First-principles data

| Formula | Space group | System | Theory | Remark | Result | expt. |
|---|---|---|---|---|---|---|
| GaAsO4 | C2221 | - | HSE06+BSE | - | ground-state direct-exciton binding energy 1.158 eV; real part of the complex refractive index at 589 nm with excitonic effects 1.729 | - |
| cubic SrBa2SO6 | #225 | - | HSE06+BSE | - | ground-state direct-exciton binding energy 0.964 eV; real part of the complex refractive index at 589 nm with excitonic effects 1.998 | - |
| alpha-magnesium sulfate | - | - | HSE06+BSE | - | ground-state direct-exciton binding energy 1.222 eV; real part of the complex refractive index at 589 nm with excitonic effects 1.661 | refractive index 1.56 (orthorhombic, at 589 nm, single value) |
| orthorhombic AlTaO4 (aluminum tantalate) | #65 | - | HSE06+BSE | - | ground-state direct-exciton binding energy 0.627 eV; real part of the complex refractive index at 589 nm with excitonic effects 2.157 | - |
| monoclinic ordered CsRb0.5K0.5ClF | #10 | - | HSE06+BSE | - | ground-state direct-exciton binding energy 1.454 eV; spectral position of the lowest-energy bright exciton 5.069 eV; real part of the complex refractive index at 589 nm with excitonic effects 1.620 | - |
| SrSiTeO6 | P-6c2 | - | HSE06+BSE | - | ground-state direct-exciton binding energy 1.201 eV; real part of the complex refractive index at 589 nm with excitonic effects 1.874 | - |
| rhombohedral WRb3O3F3 | #146 | under +3% shear between [1-100] and [11-20] | HSE06+BSE | - | ground-state direct-exciton binding energy 3.292 eV; spectral position of the lowest-energy bright exciton 4.318 eV; real part of the complex refractive index at 589 nm with excitonic effects 1.675 | - |
| orthorhombic HfO2 (hafnium oxide) | #60 | - | HSE06+BSE | - | ground-state direct-exciton binding energy 0.640 eV; spectral position of the lowest-energy bright exciton 5.797 eV; real part of the complex refractive index at 589 nm with excitonic effects 2.099 | HfO2 (phase not stated): refractive index 1.95 (infrared) |
| monoclinic ordered Cs0.5Rb0.5GeF3 | #6 | - | G0W0+BSE | - | ground-state direct-exciton binding energy 1.658 eV; spectral position of the lowest-energy bright exciton 4.766 eV; real part of the complex refractive index at 589 nm with excitonic effects 1.585 | - |
| rhombohedral NaSnCl3 (sodium tin trichloride) | #161 | - | HSE06+BSE | - | ground-state direct-exciton binding energy 0.936 eV; spectral position of the lowest-energy bright exciton 3.566 eV; real part of the complex refractive index at 589 nm with excitonic effects 2.092 | - |
| trigonal SrPbF6 (strontium hexafluoroplumbate) | #149 | using the SrSnF6 cell parameters | HSE06+BSE | - | ground-state direct-exciton binding energy 2.939 eV; spectral position of the lowest-energy bright exciton 3.639 eV; real part of the complex refractive index at 589 nm with excitonic effects 1.619 | - |
| tetragonal calcium tungstate | - | uniaxial strain ∥ [001]: -3% | HSE06+BSE | - | ground-state direct-exciton binding energy 1.433 eV; spectral position of the lowest-energy bright exciton 4.640 eV; real part of the complex refractive index at 589 nm with excitonic effects 2.031 | unstrained CaWO4 (I41/a): refractive index 1.92 (at 430 nm) |
| tetragonal Na2N3Br | #127 | - | HSE06+BSE | - | ground-state direct-exciton binding energy 1.492 eV; real part of the complex refractive index at 589 nm with excitonic effects 1.905 | - |
| orthorhombic AlBN2 | #31 | (100) biaxial strain, ε = +2% | HSE06+BSE | - | ground-state direct-exciton binding energy 0.381 eV; real part of the complex refractive index at 589 nm with excitonic effects 2.237 | - |
| tetragonal CuNa2RbO2 | #139 | - | HSE06+BSE | - | ground-state direct-exciton binding energy 1.664 eV; spectral position of the lowest-energy bright exciton 2.974 eV | - |
| monoclinic ScSbO4 | #12 | - | HSE06+BSE | - | ground-state direct-exciton binding energy 0.864 eV; spectral position of the lowest-energy bright exciton 4.447 eV; real part of the complex refractive index at 589 nm with excitonic effects 1.975 | - |
| orthorhombic InTaO4 (indium tantalate) | #65 | - | HSE06+BSE | - | ground-state direct-exciton binding energy 0.595 eV; real part of the complex refractive index at 589 nm with excitonic effects 2.208 | - |
| monoclinic GaNa3P2O8 | #12 | - | HSE06+BSE | - | ground-state direct-exciton binding energy 0.938 eV; real part of the complex refractive index at 589 nm with excitonic effects 1.698 | - |
| rhombohedral ZrHgF6 | #148 | - | HSE06+BSE | - | ground-state direct-exciton binding energy 2.652 eV; spectral position of the lowest-energy bright exciton 5.323 eV; real part of the complex refractive index at 589 nm with excitonic effects 1.600 | - |
| FrKF2 | R-3m | -2.4% biaxial strain in the (0001) plane | HSE06+BSE | - | ground-state direct-exciton binding energy 0.914 eV; spectral position of the lowest-energy bright exciton 6.194 eV; real part of the complex refractive index at 589 nm with excitonic effects 1.614 | - |
| KNaTa2O6 | Fm-3m | - | HSE06+BSE | - | ground-state direct-exciton binding energy 0.474 eV; real part of the complex refractive index at 589 nm with excitonic effects 2.323 | - |
| rhombohedral ZnCN2 (zinc cyanamide) | #166 | - | HSE06+BSE | - | ground-state direct-exciton binding energy 0.376 eV; real part of the complex refractive index at 589 nm with excitonic effects 2.203 | - |
| rhombohedral Mo2BaK2O8 | #166 | uniaxial strain ∥ [1-100]: +1% | HSE06+BSE | - | ground-state direct-exciton binding energy 2.630 eV; spectral position of the lowest-energy bright exciton 3.718 eV; real part of the complex refractive index at 589 nm with excitonic effects 1.841 | - |
| orthorhombic Zn2TiO4 (zinc orthotitanate) | #55 | - | HSE06+BSE | - | ground-state direct-exciton binding energy 0.589 eV; spectral position of the lowest-energy bright exciton 3.398 eV; real part of the complex refractive index at 589 nm with excitonic effects 2.306 | Zn2TiO4 (Fd-3m): refractive index 2.17 (at 589 nm) |
| SrTiNb2O8 | C2/m | - | HSE06+BSE | - | ground-state direct-exciton binding energy 0.957 eV; spectral position of the lowest-energy bright exciton 3.850 eV; real part of the complex refractive index at 589 nm with excitonic effects 2.094 | - |
| zircon-type lutetium phosphate | - | uniaxial strain ∥ [001]: -3% | HSE06+BSE | doubtful | ground-state direct-exciton binding energy 2.326 eV; spectral position of the lowest-energy bright exciton 5.925 eV; real part of the complex refractive index at 589 nm with excitonic effects 1.859 | unstrained LuPO4 (I41/amd): refractive index 1.675 (at 589 nm, in the basal plane) |
| monoclinic CdNb2O6 (cadmium metaniobate) | #12 | - | HSE06+BSE | - | ground-state direct-exciton binding energy 0.725 eV; real part of the complex refractive index at 589 nm with excitonic effects 2.160 | - |
| AlSbO4 | P3121 | on the lattice of AlAsO4 | HSE06+BSE | - | ground-state direct-exciton binding energy 1.147 eV; spectral position of the lowest-energy bright exciton 3.665 eV; real part of the complex refractive index at 589 nm with excitonic effects 1.828 | - |
| orthorhombic Tl3VO4 (thallium(I) orthovanadate) | #44 | uniaxial strain ∥ [100]: +1.5% | G0W0+BSE | - | ground-state direct-exciton binding energy 0.480 eV; spectral position of the lowest-energy bright exciton 3.336 eV; real part of the complex refractive index at 589 nm with excitonic effects 2.512 | - |
| rhombohedral BaSnF6 (barium hexafluorostannate) | #166 | - | HSE06+BSE | - | ground-state direct-exciton binding energy 2.152 eV; spectral position of the lowest-energy bright exciton 6.029 eV; real part of the complex refractive index at 589 nm with excitonic effects 1.581 | - |
| orthorhombic Li2KF3 | #71 | - | HSE06+BSE | - | ground-state direct-exciton binding energy 1.730 eV; spectral position of the lowest-energy bright exciton 7.782 eV; real part of the complex refractive index at 589 nm with excitonic effects 1.476 | - |